DFT results

Calculations on randomly placed Pt atoms on Ir sites in Ir (Fm-3m) (25.0 per 100 lattice sites) with DFT (PBEsol) yield a minimum Pt–Pt nearest-neighbor distance of 2.71 Å, a shortest Pt–Ir distance of 2.67 Å and a minimum Ir–Ir nearest-neighbor distance of 2.65 Å.